compound; space group; case; method; remark; specific surface energy [J m⁻²]
(0001) ThGa3 surface; P63/mmc; -; DFT-r2SCAN; -; 1.11
CaBiZnO2(AsO4); Pnma; (211) face; DFT-r2SCAN; -; 0.83
TaNbO4; P21; (111) surface; DFT-r2SCAN; may be polar; 1.33
(01-15) Ac2FeAlO6 surface; R-3; -; r2SCAN+U; -; 1.48
(121) NaCu2SbS4 surface; I-4; -; r2SCAN+rVV10; may be polar; 0.45
(110) Ta4Pt5Ge5 surface; I-4; -; DFT-r2SCAN; -; 1.84
TiVO4(OH); P-1; (1-11) surface; r2SCAN+U+rVV10; -; 0.59
TiCu24Al7; Fm-3m; (331) surface; DFT-r2SCAN; -; 1.71
(001) La8Sc8SbAsSe20Br2 surface; P1; -; DFT-r2SCAN; -; 0.55
(010) KV3Te3 surface; P-1; -; r2SCAN+rVV10; -; 0.27
(0001) YInTe2 surface; P63/mmc; -; r2SCAN+rVV10; may be polar; 0.60
YB3O6 (yttrium metaborate); Cccm; (010) face; r2SCAN+rVV10; -; 0.40